DFT results

HISS gives a V_Al center in AlAs (aluminum arsenide) (N↑ − N↓ equivalent to 2 μB at q = -1 and 1 μB at q = -2) (remark: the spin is unsure) a generalised configuration coordinate offset ΔQ between the -1 and -2 charge states of 3.64 amu^½ Å and a peak atomic displacement for the -1/-2 charge-state pair of 0.33 Å. HSE predicts that the C_O–Liᵢ center in low quartz (silica) (total spin moment of 2 μB in the +1 charge state and 1 μB in the 0 charge state, with a metastable structure in the +1 charge state) (remark: the pair isn't bound at some charges) has a generalised configuration coordinate offset ΔQ between the +1 and 0 charge states of 1.95 amu^½ Å and a peak atomic displacement for the +1/0 charge-state pair of 0.21 Å. HSE gives near-interfacial oxygen vacancy in the Al₂SiO₅/GaN(0001) system (1.5 Å into a-Al₂SiO₅ from interface 2, N-face GaN(0001̄)/a-Al₂SiO₅, site bonded to 2 Al and 1 Si) (remark: one site in one model; one charge is only metastable; the defect moves or rebonds away from this site; its rebonding leaves an atom further out short of a bond; a lower structure may be missing; this method missed its lab check; includes rebonding) a mass-weighted structural difference between the equilibrium geometries in charge states +2 and 0 of 13.8 amu^½ Å. HSE gives In-on-Hf substitutional defect near the amorphous HfO₂/amorphous In₃GaZn₂O₈ heterointerface (z = 2.1 Å into a-HfO₂ (z = 0 at interface 2), bonding neighbors: 7 O) (remark: one site in one model; a metastable level; involves a charge at which the stack's own anions bond to each other; this method missed its lab check; includes rebonding) a mass-weighted structural difference between the equilibrium geometries in charge states +1 and 0 of 7.7 amu^½ Å. HSE predicts that a N_O center in θ-alumina (3-fold Al-coordinated O site, mean distance 1.79 Å, total magnetic moment 0 μB for q = +1 and 1 μB for q = 0) has a generalised configuration coordinate offset ΔQ between the +1 and 0 charge states of 3.44 amu^½ Å and a peak atomic displacement for the +1/0 charge-state pair of 0.53 Å. HSE predicts that H_i near the SiO₂/Al₀.₂₅Ga₀.₇₅N interface, both polar faces of Al₀.₂₅Ga₀.₇₅N (d = 1.0 Å into a-SiO₂ from the metal-polar (0001) Al₀.₂₅Ga₀.₇₅N interface (#1), bound to 1 O (q = +1) and to 1 Ga (q = -1)) (remark: one site in one model; this method missed its lab check; includes rebonding) has a mass-weighted structural difference between the equilibrium geometries in charge states +1 and -1 of 11.4 amu^½ Å. HISS predicts that vanadium (V, which isn't a vacancy) on Si's site next to interstitial H in 4H-SiC (P63mc) (on the quasi-cubic site of Si, net spin 1 μB at charge +1 and 2 μB at charge 0) has a generalised configuration coordinate offset ΔQ between the +1 and 0 charge states of 2.15 amu^½ Å and a peak atomic displacement for the +1/0 charge-state pair of 0.38 Å. DD-r2SCAN predicts that a Cd_Ga center in monoclinic gallium oxide (6-fold O-coordinated Ga site, mean distance 2.00 Å, total magnetic moment 2 μB for q = +1 and 1 μB for q = 0) has a generalised configuration coordinate offset ΔQ between the +1 and 0 charge states of 2.79 amu^½ Å and a peak atomic displacement for the +1/0 charge-state pair of 0.21 Å. HISS predicts that Cd on Ga's site next to Zn on Ga's site in wurtzite GaN (P63mc) (net spin 2 μB at charge 0 and 1 μB at charge -1) has a generalised configuration coordinate offset ΔQ between the 0 and -1 charge states of 1.85 amu^½ Å and a peak atomic displacement for the 0/-1 charge-state pair of 0.12 Å. HSE gives interstitial H near the interface of Si3N4 on GaN(1-100) (0.8 Å into the amorphous Si3N4 from interface 2, bonded to 1 N at charge +1, bonded to 1 Ga + 1 Si at charge -1) (remark: one site in one model; one charge is only metastable; this method missed its lab check; includes rebonding) a mass-weighted structural difference between the equilibrium geometries in charge states +1 and 0 of 7.5 amu^½ Å. r²SCAN gives a Tc_Si center in β-silicon nitride (total spin moment of 1 μB in the -2 charge state and 0 μB in the -3 charge state, with a metastable structure in the -2 charge state) (remark: one charge is never the lowest (negative U)) a generalised configuration coordinate offset ΔQ between the -2 and -3 charge states of 1.89 amu^½ Å and a peak atomic displacement for the -2/-3 charge-state pair of 0.15 Å. HISS gives a W_C center in diamond (carbon) (total spin moment of 1 μB in the -1 charge state and 0 μB in the -2 charge state, with a metastable structure in the -1 charge state) a generalised configuration coordinate offset ΔQ between the -1 and -2 charge states of 1.71 amu^½ Å and a peak atomic displacement for the -1/-2 charge-state pair of 0.12 Å. HISS predicts that La on Hf's site in HfZrO4 (Pc) (net spin 1 μB at charge 0 and 0 μB at charge -1) (remark: the same atoms are lower as another defect) has a generalised configuration coordinate offset ΔQ between the 0 and -1 charge states of 3.42 amu^½ Å and a peak atomic displacement for the 0/-1 charge-state pair of 0.19 Å. HSE gives the Ga_In–V_In center in c-indium oxide (In sites: CN = 6 to O, d_avg = 2.19 Å, and CN = 6 to O, d_avg = 2.19 Å, M = 2 μB (q = +1), 1 μB (q = 0)) (remark: the same atoms are lower as another defect) a generalised configuration coordinate offset ΔQ between the +1 and 0 charge states of 2.94 amu^½ Å and a peak atomic displacement for the +1/0 charge-state pair of 0.17 Å. HSE predicts that O_i near the interfaces of ZrO₂ with a SiO₂ interlayer on Si(001) (1.5 Å into the amorphous SiO2 from interface 3, the second interface of SiO2 with ZrO2, bonded to 1 O + 1 Si at charge 0, bonded to 2 Si at charge -2) (remark: one site in one model; one charge is only metastable; not converged with the cell's size; this method missed its lab check; includes rebonding) has a mass-weighted structural difference between the equilibrium geometries in charge states 0 and -1 of 6.9 amu^½ Å. HSE gives a Sb_Hf center in tetragonal HfSiO₄ (hafnium silicate) (I4₁/amd) (N↑ − N↓ equivalent to 1 μB at q = -2 and 0 μB at q = -3) (remark: one charge is never the lowest (negative U)) a generalised configuration coordinate offset ΔQ between the -2 and -3 charge states of 10.32 amu^½ Å and a peak atomic displacement for the -2/-3 charge-state pair of 1.38 Å.